DFT results

* monoclinic (P21/c) ZrO2 with Nd on 6.25% of the cation sites and compensating vacancies on 1.56% of the O sites, clamped to the polar phase's (111) plane at +2% biaxial strain, in its own lowest orientation, one quasi-random Zr30Nd2O63 cell: r2SCAN+rVV10 mean Bader charge of Nd 2.19 e, mean Bader charge of Zr 2.67 e, mean Bader charge of O -1.34 e